DFT results

Y6Si2BiTe3 (C2/m) by r²SCAN+rVV10 -> EFG tensor eigenvalue V_zz for Si 0.37 ×10²¹ V/m², Si-site field-gradient asymmetry parameter 0.97, EFG tensor eigenvalue V_zz for Bi 4.23 ×10²¹ V/m², Bi-site field-gradient asymmetry parameter 0.86, Bi NQCC (absolute value) 43.1 MHz, highest Bi NQR frequency 6.73 MHz
ordered Mg₁.₅Zn₀.₅Ni (Fd3̄m, no. 227) by DFT-r2SCAN -> ε″ (interband, 3 eV) 13, ε″ (interband, 5 eV) 3.4
Fe1 P1 Zr2 (Amm2, no. 38) by DFT-r2SCAN -> worst-axis ρ_0λ 39.0 ×10⁻¹⁶ Ω m²
Ag1 Ge5 Te6 (C2/m, no. 12) by r²SCAN+rVV10 -> Ag 4d orbital occupancy per atom 9.8, DOS-weighted average of E − E_F over occupied Ag 4d states -4.40 eV, Ge 4s orbital occupancy per atom 1.8, DOS-weighted average of E − E_F over occupied Ge 4s states -7.47 eV, Ge 4p orbital occupancy per atom 2.2, Te 5s orbital occupancy per atom 1.8
O3 Rb1 Tc1 (P1̄, no. 2) by DFT-r2SCAN (remark: With all its spins parallel, the crystal lies 35 meV per spin above this order in r2SCAN, which is far less than in the model. So its spins don't follow the model, and none of these values can be relied on) -> average spin moment m_s per Tc site including the moments it induces 0.46 μ_B
Cl5 In2 Li1 V1 (Cmc2₁, no. 36) by r²SCAN+U+rVV10 -> effective mass of electrons along the crystallographic a axis 0.24 m_e, electron effective mass m_e* along the c direction 0.91 m_e
Ag5S (Cmmm) by DFT-r2SCAN -> Ag–Ag nearest-neighbor distance 2.87 Å, NN Ag–S separation 2.88 Å
Br6 Li1 Pa1 Rb1 (P3̄1c, no. 163) by r²SCAN+rVV10 shifted to the HSE06 gap -> zero-frequency electronic refractive index 1.69, ε_inf 2.86, refractive index n (λ = 589 nm) 1.72, birefringence in the long-wavelength limit 0.013, Δn(589 nm) 0.014, V-number 39
La2OS2 (P21/c) by DFT-HSE06 -> computed minimum direct band gap 3.42 eV, computed band gap including spin-orbit coupling 3.33 eV
Hf1 Se1 Ti2 (Cmcm, no. 63) by DFT-r2SCAN -> bare intraband plasma frequency ħω_p 2.40 eV, smallest principal Drude plasma energy ħω_p 2.27 eV, lowest-energy plasmon 19.64 eV, solar energy absorption of an opaque layer 44 %, fraction of daylight transmitted by a 10-nm-thick film 24 %, width of the hyperbolic frequency range 0.00 eV
Cu2 Er2 O5 (Pna2₁, no. 33) by DFT-r2SCAN -> shear modulus G 56.9 GPa, E-modulus 150 GPa, Poisson's ratio ν 0.32, density 7.86 g/cm3, K 138 GPa, universal anisotropy index A^U 0.39
Cu2 Pd5 Pt5 (C2/m, no. 12) by DFT-r2SCAN -> EFG tensor eigenvalue V_zz for Cu -0.62 ×10²¹ V/m², Cu-site field-gradient asymmetry parameter 0.97, Cu NQCC (absolute value) 3.29 MHz, highest Cu NQR frequency 1.89 MHz
BaGeSe2 (C2/c) by r²SCAN+rVV10 -> electron density-of-states effective mass 1.1 m_e, N_C (300 K) 3e+19 per cm³, energy distance from the lowest conduction band to the next 0.00 eV, effective mass of holes 1.7 m_e, valence band DOS mass 2.4 m_e, 300 K effective density of valence-band states N_V 9e+19 per cm³
WPd5Ag2 (I4/mmm) by DFT-r2SCAN -> width of the hyperbolic frequency range 0.00 eV, average interband dielectric loss factor ε″ over the 800–2500 nm band 39
In2 Rh3 Y1 (P3̄m1, no. 164) by DFT-r2SCAN -> Y 4d orbital occupancy per atom 2.1, DOS-weighted average of E − E_F over occupied Y 4d states -3.09 eV, Rh 4d orbital occupancy per atom 8.5, DOS-weighted average of E − E_F over occupied Rh 4d states -2.56 eV, In 5s orbital occupancy per atom 1.0, DOS-weighted average of E − E_F over occupied In 5s states -6.70 eV
VCr3Ni12 (P4/mmm) by DFT-r2SCAN -> saturation magnetic polarisation J_s 0.51 T, spin polarization ratio at the Fermi level 87 %